{"compound": "tantalum vanadium cobalt germanide TaV3Co4Ge4", "space_group": "Pm, no. 6", "method": "r2SCAN", "mean distance d_avg of the 15 nearest atoms from the Ta site [Å]": 2.846}